When Mg on Si's site next to P on C's site in 4H-SiC (P63mc) (on the quasi-cubic site of C and the quasi-cubic site of Si, net spin 2 μB at charge +1 and 1 μB at charge 0) is calculated with DFT-HSE06 (remark: the spin is unsure; such barriers missed their lab check, and real ones can be far lower), the Eb (Marcus), hole capture, q = 0 is 0.00 eV.

We ran r2SCAN ΔSCF on r2SCAN+rVV10 geometries on a Hf atom (bonded to 4 Cl, and to 2 O of the surface) of intact adsorbed HfCl4 on bare w-ZnO(10-10) (areal coverage of 0.75 per square nanometer) (remark: not checked against measurements; less sure for a transition metal in a compound) and found that its Hf 4f7/2 binding-energy shift excluding final-state relaxation, relative to Hf coordinated to 4 Cl in gaseous HfCl₄ is -0.12 eV.